r²SCAN run on CuPt-type PtAg, Li_Ag, 25% Li substitution finished: lattice parameter a = 2.778 Å, unit-cell parameter c = 13.96 Å, average distance from the dopant site to its 12 nearest neighbors = 2.802 Å, ΔV/V (per-atom volumes) = -3.129 %
r²SCAN run on Mo2CoS4 [C2/m] (remark: doubtful: it includes the strain energy of another functional's geometry) finished: enthalpy of formation = -0.72 eV/atom